compound, system, method, remark, result
"thermal ALD of Rh on Rh(111) from Rh(acac)(cod), then chd", "doses: 10 Pa for 2 s then 100 Pa for 10 s, with 5 s purges, acac: acetylacetonate, chd: 1,3-cyclohexadiene, cod: 1,5-cyclooctadiene", a mean-field microkinetic model on r²SCAN+rVV10//rev-vdW-DF2 (worse than guessing on published processes), "this model missed its lab check; the model has no sink for the precursor's carbon, so any that stays limits growth; the slab's lower magnetic state isn't used; no growth of Rh, with solid C favoured; that may be false, as this functional puts deposition too far uphill", net Rh growth per cycle (100 °C) 0.00 atoms/nm²; net Rh growth per cycle (200 °C) 0.00 atoms/nm²; net Rh growth per cycle (300 °C) 0.0061 atoms/nm²; net Rh growth per cycle (400 °C) 0.00 atoms/nm²
gas-phase reaction [Y(iBu)3]2 → 2 Y(iBu)3, -, a collision-limit estimate on ωB97M(2)//PBE0-D3(BJ), not checked against measurements, log10 of an upper bound on the high-pressure rate constant in s⁻¹ (200 °C) -1.2; log10 of an upper bound on the high-pressure rate constant in s⁻¹ (300 °C) 2.7; log10 of an upper bound on the high-pressure rate constant in s⁻¹ (400 °C) 5.4
α-quartz SiO2, "fluorine interstitial adjacent to the fluorine interstitial, charge -1, spin 1/2, about C1 symmetry, nucleus: Si with 4 O at 1.60 to 1.63 Å, 3.44 Å from the atom with the most spin", PBEsol on HSE06 geometries, "this charge is never the stable one; HSE06, which gave the structure, may spread the hole too far", net spin on the atom (in its Voronoi cell) 0.005 electrons
loss of F⁻ from gaseous RhF2Cl⁻ to give RhFCl, -, ωB97M-V//ωB97X-D3(BJ), not checked against measurements; a ground state's spin is unsure, dissociation energy at 0 K 3.26 eV